formula & space group & method & remark & result \\
\hline
Ag$_2$MgSiSSe$_3$ & Cm, monoclinic & OFR2 & doubtful & hole eff. mass (directional harmonic avg.) 0.807 mₑ \\
YBaLiICl$_5$ & P1, triclinic & DFT (PBEsol) & doubtful & hole eff. mass (directional harmonic avg.) 3.974 mₑ \\
Lu2Ge2O5 & P-3m1 & rev-vdW-DF2 & - & hole eff. mass (directional harmonic avg.) 1.815 mₑ; median optical excitation energy 4.921 eV \\